Computed values

hexagonal molybdenum nitride MoN2 (space group #194) (under uniaxial strain of -2.4% in the [11-20] direction) was studied in MN12-L, where its computed band-gap energy equals 1.21 eV.
hexagonal close-packed Ni was studied in r²SCAN, where its near-Fermi-level density of states (DOS, window half-width ≈ 0.2 eV) equals 1.493 states/eV per atom, its average Fermi velocity equals 2.616 10⁵ m/s, its spin polarization near the Fermi level equals -80.24 % and its maximum local spin moment equals 0.729 μB. Measurements on Ni (fcc, Fm-3m) find an ordered moment of 0.6 μB (for Ni, 0 K, neutron diffraction).
orthorhombic cadmium zinc telluride CdZnTe2 (space group #25) ((001) biaxial strain, ε = -1%) was studied in evGW@r2SCAN, where its computed band-gap energy equals 2.01 eV.
Within HISS, hexagonal cerium silver germanide CeAgGe (space group #186) is found to have a computed band-gap energy of 0.00 eV.
Within r2SCAN0, monoclinic rubidium potassium thallium bromide RbKTl2Br4 (space group #10) is found to have a computed band-gap energy of 5.07 eV.
Within HSE06, 27R-SiC (space group #160) (+2% uniaxial deformation along [0001], cell otherwise fixed) is found to have a computed band-gap energy of 2.87 eV. Measurements on unstrained SiC (2H, P63mc) find a band gap of 3.2 eV.
monoclinic Ga4Se5S (space group #8) was studied in r2SCAN+D3(BJ), where its formation enthalpy equals -0.65 eV/atom.
Within SOGGA, cubic ruthenium copper phosphide RuCuP (space group #216) (in the unit cell of RuPdP) (remark: without LO-TO splitting) is found to have a highest-frequency Γ mode without LO–TO splitting of 335 cm⁻¹.
tetragonal In2Ga2AsSb3 (space group #115) was studied in PET-OMAD-S (machine-learned potential), where its stiffness matrix element C44 equals 31.71 GPa, its Hill-averaged Poisson ratio equals 0.286, its HV (empirical estimate) equals 3.591 GPa, its polycrystalline longitudinal elastic wave velocity vl equals 3.761 km/s, its polycrystalline transverse sound velocity equals 2.058 km/s and its Debye temperature from elastic wave velocities equals 220.1 K.
Within r2SCAN0, tetragonal Zn2SiO4 (space group #121) is found to have a computed smallest valence-to-conduction band gap at the same k-point of 6.268 eV. As measured, Zn2SiO4 (willemite, R-3) has a band gap of 5.4 eV.
cubic TaRuFe4 intermetallic (space group #216) was studied in HSE06, where its near-Fermi-level density of states (DOS, window half-width ≈ 0.2 eV) equals 0.319 states/eV per atom, its spin polarization near the Fermi level equals -0.36 % and its maximum local spin moment equals 3.131 μB.
Within HSE06, tetragonal Ir5Ni intermetallic (space group #123) (+2% (110) biaxial strain, out-of-plane dimension fixed) (remark: without LO-TO splitting) is found to have a highest-frequency Γ mode without LO–TO splitting of 238 cm⁻¹.
tetragonal strontium mercury phosphide Sr2HgP2 (space group #139) was studied in PBEsol+D3 (remark: without LO-TO splitting), where its highest-frequency Γ mode without LO–TO splitting equals 349 cm⁻¹.
Within HISS, monoclinic In2CuAg intermetallic (space group #6) is found to have a cell volume per atom of 19.5 Å³ per atom.
Within r²SCAN, cubic Ba3Sr intermetallic (space group #225) is found to have a formation enthalpy of 0.01 eV/atom.
orthorhombic lanthanum gold selenide LaAuSe2 (space group #58) ((010) biaxial strain, ε = -4.5%) was studied in r²SCAN (remark: without LO-TO splitting), where its highest-frequency Γ mode without LO–TO splitting equals 232 cm⁻¹.
orthorhombic Sn3PbSSe2Te (space group #25) was studied in PBEsol, where its highest Γ-point phonon frequency of the simulation cell equals 176.3 cm⁻¹.
Within HSE06, monoclinic BaH4O2BrCl (space group #8) is found to have a computed band-gap energy of 6.12 eV.
Within optB88-vdW, trigonal barium hafnium tin oxide Ba3HfSn2O9 (space group #164) (remark: doubtful: it includes the strain energy of another functional's geometry) is found to have a formation enthalpy of -2.93 eV/atom.
Within PBEsol on HSE06 bands with spin–orbit coupling, rhombohedral scandium gallium nitride ScGaN2 (space group #166) (under uniaxial strain of +0.8% in the [11-20] direction) (remark: doubtful: the k-mesh, or the interpolation on it, may be too coarse) is found to have an electron mobility (directional average, 300 K) of 247.9 cm²/Vs, an electron mobility μe in the loading direction at T = 300 K of 234.4 cm²/Vs, a μn (⊥ stress, avg., 300 K) of 254.6 cm²/Vs, a hole mobility μh at 300 K (averaged over directions) of 103.7 cm²/Vs, a hole mobility along the stress direction at 300 K of 43.48 cm²/Vs and a 300 K mobility of holes averaged over directions perpendicular to the stress of 133.9 cm²/Vs.
hexagonal rubidium silver gold selenide Rb2AgAuSe2 (space group #187) was studied in r²SCAN, where its softest optical mode frequency at q = 0 (negative if unstable) equals 36.56 cm⁻¹.
Within LDA, cubic MgRuPdIn intermetallic (space group #216) ((111) biaxial strain, ε = -0.8%) is found to have a computed band-gap energy of 0.00 eV.
Within PBEsol, rhombohedral LuCaPO (space group #166) is found to have a softest optical mode frequency at q = 0 (negative if unstable) of 69.44 cm⁻¹, an average ε∞ of 7.217, an orientationally averaged refractive index in the long-wavelength limit of 2.686 and a Δn (ne − no) of 0.022.
cubic francium lanthanum indium iodide Fr2LaInI6 (space group #225) was studied in PBEsol, where its average ε∞ equals 4.261, its orientationally averaged refractive index in the long-wavelength limit equals 2.064 and its Δn (ne − no) equals 0.000.